Simulation summary

compound & case & functional & remark & longitudinal sound velocity v33^D [km/s] \\
\hline
wurtzite AlN doped with 16.7% Dy on the cation sites & stress-free, one quasi-random Al40Dy8N48 cell & DFT-LDA & - & 8.22 \\
hexagonal wurtzite Al0.75Sc0.25N having Zn on 12.5% of its cation sites and compensating vacancies on 4.17% of its N sites & stress-free, one quasi-random Al30Sc12Zn6N46 cell & r²SCAN+rVV10 & - & 8.25 \\
wurtzite ZnO doped with 33.3% Mg on the cation sites & (0001) film at -1% biaxial strain, one quasi-random Zn32Mg16O48 cell & DFT-LDA & not checked against measurements & 7.13 \\
wurtzite AlN with Mg on 4.17% of the cation sites and Hf on 4.17% of the cation sites & stress-free, one quasi-random Al44Mg2Hf2N48 cell & HSE06 hybrid DFT & - & 10.05 \\
wurtzite AlN doped with 16.7% Lu on the cation sites & (0001) film at +1% biaxial strain, one quasi-random Al40Lu8N48 cell & DFT-LDA & not checked against measurements & 7.90 \\
wurtzite AlN with Li on 4.17% of the cation sites and Hf on 8.33% of the cation sites & stress-free, one quasi-random Al42Hf4Li2N48 cell & r²SCAN+rVV10 & - & 9.23 \\
wurtzite AlN alloyed with Ga and La at 12.5% and 12.5% of the cation sites, respectively & stress-free, one quasi-random Al36Ga6La6N48 cell & r²SCAN+rVV10 & - & 8.71 \\
wurtzite ZnO doped with 8.33% Be on the cation sites & stress-free, one quasi-random Zn44Be4O48 cell & r2SCAN meta-GGA & not checked against measurements & 6.66 \\
wurtzite AlN doped with 8.33% In on the cation sites & (0001) film at +3% biaxial strain, one quasi-random Al44In4N48 cell & r²SCAN+rVV10 & not checked against measurements & 9.66 \\
wurtzite-structure Al0.75Sc0.25N with 6.25% cation-site occupancy by zirconium and 2.08% charge-compensating metal-site vacancies & (0001) film at +3% biaxial strain, one quasi-random Al32Sc12Zr3N48 cell & DFT-LDA & not checked against measurements & 7.58 \\
wurtzite Al0.75Sc0.25N doped with 8.33% La on the cation sites & stress-free, one quasi-random Al32Sc12La4N48 cell & r²SCAN+rVV10 & - & 8.48 \\
wurtzite Al0.67Sc0.33N doped with 16.7% Ga on the cation sites & (0001) film at -3% biaxial strain, one quasi-random Al24Sc16Ga8N48 cell & r²SCAN+rVV10 & not checked against measurements & 8.95 \\
wurtzite GaN doped with 41.7% Sc on the cation sites & (0001) film at 0% biaxial strain, one quasi-random Ga28Sc20N48 cell & r2SCAN meta-GGA & not checked against measurements & 6.93 \\
wurtzite Al0.67Sc0.33N with La on 2.08% of the cation sites & stress-free, one quasi-random Al31Sc16LaN48 cell & r²SCAN+rVV10 & - & 8.68 \\
scandium-doped wurtzite GaN (16.7% of cation sites) with dopants only in alternate basal planes & stress-free, Ga40Sc8N48 cell & DFT-LDA & not checked against measurements & 7.65 \\
wurtzite AlN with 8.33% of the anions replaced by As & stress-free, Al48N44As4 cell & DFT (PBEsol) & - & 10.25 \\
wurtzite AlN with Si on 8.33% of the cation sites and C on 8.33% of the anion sites & stress-free, one quasi-random Al44Si4C4N44 cell & r²SCAN+rVV10 & - & 11.19 \\
wurtzite AlN doped with 25% Sb on the cation sites & stress-free, one quasi-random Al36Sb12N48 cell & DFT-LDA & - & 7.96 \\
wurtzite GaN with Sc on 25% of the cation sites & (0001) film at 0% biaxial strain, one quasi-random Ga36Sc12N48 cell & DFT-LDA & not checked against measurements & 7.27 \\
wurtzite ZnO doped with 50% Be on the cation sites & stress-free, one quasi-random Zn24Be24O48 cell & HSE06 hybrid DFT & not checked against measurements & 6.15 \\
wurtzite AlN doped with 33.3% Y on the cation sites & (0001) film at -3% biaxial strain, one quasi-random Al32Y16N48 cell & DFT (PBEsol) & not checked against measurements & 8.16 \\
wurtzite AlN with Zn on 8.33% of the cation sites and Zr on 8.33% of the cation sites & (0001) film at 0% biaxial strain, one quasi-random Al40Zn4Zr4N48 cell & r²SCAN+rVV10 & not checked against measurements & 9.65 \\
wurtzite GaN alloyed with Ca and Si at 16.7% and 16.7% of the cation sites, respectively & stress-free, one quasi-random Ga32Ca8Si8N48 cell & r2SCAN meta-GGA & not checked against measurements & 7.53 \\
wurtzite AlN alloyed with Be and Zr at 12.5% and 12.5% of the cation sites, respectively & stress-free, one quasi-random Al36Be6Zr6N48 cell & r²SCAN+rVV10 & linear only in small strains & 8.40 \\